First-principles data

YTiMoIr2 (space group I-4m2) was studied in PET-OMAD-S (machine-learned potential), where its B0 equals 173 GPa.
Within GGA-PBEsol, MgLa2CoAg (space group P4/mmm) is found to have an average volume per atom of 25.6 Å³/atom.
Within r²SCAN, ScTlS2 (space group R-3m) is found to have an enthalpy of formation of -1.60 eV/atom.
Within DFT-LDA, FeCo4Sn5 (space group P4/mmm) (remark: doubtful: it includes the strain energy of another functional's geometry) is found to have an enthalpy of formation of 0.20 eV/atom.